{"formula": "CuAg₉(101)", "sg": "P4/m", "case": "10.1 Å slab", "xc": "rev-vdW-DF2", "remark": "doubtful: it includes the strain energy of another functional's geometry", "surface energy per unit area [J m-2]": 1.2}
{"formula": "CdSnSe₂", "sg": "P4/mmm", "case": "antimony at the cadmium position, site fraction 1/8", "xc": "PET-MAD-S 1.6 (machine-learned potential)", "ΔE_sub [eV]": 1.4}
{"formula": "Ga₄Pt₃IrSr₂", "sg": "C222", "xc": "HSE06", "DOS within ~0.4 eV of E_F [states/eV per atom]": 0.334}
{"formula": "Ca₂LiNTe", "sg": "C2/m", "xc": "PBEsol", "remark": "doubtful: it relaxed to a cell whose proportions differ from the given one's by over 8%", "mean atomic volume [Å³/atom]": 20}
{"formula": "SnPb₆S₇", "sg": "R3̄", "xc": "MS0", "remark": "doubtful: it includes the strain energy of another functional's geometry", "E_f [eV atom⁻¹]": -0.5}
{"formula": "HgMg₂Se₃", "sg": "Cc", "xc": "rev-vdW-DF2", "remark": "doubtful", "orientationally averaged effective hole mass (harmonic average) [m_e]": 0.396}
{"formula": "SnRh₄Sc₅(110)", "sg": "P4/mmm", "case": "6.7 Å slab", "xc": "PET-OMAD-S (machine-learned potential)", "surface energy per unit area [J m-2]": 1.5}
{"formula": "In₂Po₅", "sg": "C2/m", "xc": "PET-MAD-S 1.6+D3(BJ) (machine-learned potential)", "remark": "without LO-TO splitting", "ω_max(Γ) [cm-1]": 170}
{"formula": "ZnAuGe(110)", "sg": "F4̄3m", "case": "6.4 Å slab", "xc": "optB88-vdW", "calculated electronic band gap [eV]": 0.0}
{"formula": "SnMgRb₂Te₄", "sg": "I4̄2m", "xc": "PBEsol", "Debye temperature (elastic) [K]": 147.2}
{"formula": "ZrMnGa5", "sg": "P4/mmm", "case": "Pb substituting for Ga (12-fold site), 1 in 20", "xc": "PBEsol+DMFT", "largest paramagnetic-state d-shell local moment at long times [Bohr magnetons]": 0.961, "largest instantaneous d-electron local moment [Bohr magnetons]": 2.145}
{"formula": "Li2O", "sg": "Pnma", "case": "(001) surface, 5.8 Å film", "xc": "WC", "VBM depth below vacuum [eV]": 3.6}
{"formula": "K2CuBrCl6", "sg": "I4/mmm", "xc": "r2SCAN", "remark": "doubtful", "orientationally averaged effective hole mass (harmonic average) [m_e]": 0.483}
{"formula": "RbCdInI5Br", "sg": "P1", "xc": "HSE06", "E_f [eV atom⁻¹]": -1.0}
{"formula": "MnPdTe2", "sg": "R3m", "case": "sheet, 1 layer", "xc": "LDA", "DOS within ~0.2 eV of E_F [states/eV per atom]": 0.551, "spin polarization near the Fermi level [%]": 45.24, "largest atomic spin magnetic moment [Bohr magnetons]": 3.592}
{"formula": "Nb₂Sr₃O₇", "sg": "I4/mmm", "case": "neutral vacancy on the oxygen sublattice (site 1 of 3), vs. pure elements, 24 atoms/cell", "xc": "r2SCAN", "ΔE_f [eV]": 6.9}
{"formula": "Al₂CaO₄", "sg": "P2₁/m", "case": "zinc at the calcium position, site fraction 1/4", "xc": "r2SCAN", "remark": "doubtful: it includes the strain energy of another functional's geometry", "ΔE_sub [eV]": 4.6}
{"formula": "ZnSe", "sg": "Pmmn", "case": "(100) surface, 6.0 Å film", "xc": "HSE06", "calculated electronic band gap [eV]": 2.9, "experiment": "bulk ZnSe (zincblende, F-43m): band gap 2.82 eV (0 K)"}
{"formula": "PtLaMg", "sg": "P31m", "xc": "r2SCAN+SOC", "DOS within ~0.4 eV of E_F [states/eV per atom]": 0.685}
{"formula": "Ga₃Pt₂Mg₄(110)", "sg": "C2/m", "case": "8.1 Å slab", "xc": "r2SCAN", "work function [eV]": 3.7}
{"formula": "Cu₃P", "sg": "P6₃cm", "xc": "r2SCAN", "DOS within ~0.4 eV of E_F [states/eV per atom]": 0.130}
{"formula": "RuAl6", "sg": "Cmcm", "case": "Fe substituting for Ru, 1 in 4", "xc": "SCAN+rVV10", "DOS within ~0.4 eV of E_F [states/eV per atom]": 0.290}
{"formula": "hexagonal WSi₂", "case": "gold at the tungsten position, site fraction 1/9", "xc": "HSE06", "calculated electronic gap between occupied and empty levels [eV]": 0.000}
{"formula": "alpha-MoNiO₄", "case": "silicon at the nickel position (site 2 of 2), site fraction 1/4", "xc": "AM05", "total spin moment per cell [Bohr magnetons]": 4, "largest atomic spin magnetic moment [Bohr magnetons]": 1.272}
{"formula": "ordered Mg₀.₂Cd₀.₈Se₀.₄Te₀.₆(112̄0)", "sg": "R3m", "case": "8.9 Å slab", "xc": "LDA", "surface energy per unit area [J m-2]": 0.4}
{"formula": "Nb₂Zr₂C₃(001)", "sg": "C2/m", "case": "16.0 Å slab", "xc": "PBEsol", "surface energy per unit area [J m-2]": 2.5}
{"formula": "NbIr8", "sg": "I4/mmm", "case": "(110) surface, 11.6 Å film", "xc": "r2SCAN", "surface energy per unit area [J m-2]": 3.0}
{"formula": "Cu₅Pd₆V", "sg": "Cmmm", "xc": "PBEsol", "bulk modulus B [GPa]": 192}
{"formula": "Al₅Mo", "sg": "P6₃22", "case": "platinum at the aluminum position (site 1 of 3), site fraction 1/30", "xc": "HSE06", "DOS within ~0.4 eV of E_F [states/eV per atom]": 0.231}
{"formula": "Pt2Si", "sg": "I4/mmm", "case": "Sb substituting for Pt, 1 in 16", "xc": "r2SCAN", "ΔE_sub [eV]": 3.8}
{"formula": "Sc₂LaNO₂", "sg": "P3̄m1", "xc": "SevenNet-l3i5 (machine-learned potential)", "mean atomic volume [Å³/atom]": 13}
{"formula": "AlSc₆N₇", "sg": "R3̄", "case": "neutral nitrogen self-interstitial, vs. pure elements, 28 atoms/cell", "xc": "PBEsol", "ΔE_f [eV]": 2.8}